DFT results

Task: estimate the DD-r2SCAN result for a S_N-V_Al pair in aluminum nitride (AlN) (total spin moment of 2 μB in the 0 charge state and 1 μB in the -1 charge state, with a metastable structure in the -1 charge state) (remark: such values missed their lab check).
Answer: emission width at 0 K (electron capture at charge 0) 0.57 eV and emission width at 0 K (hole capture at charge -1) 0.57 eV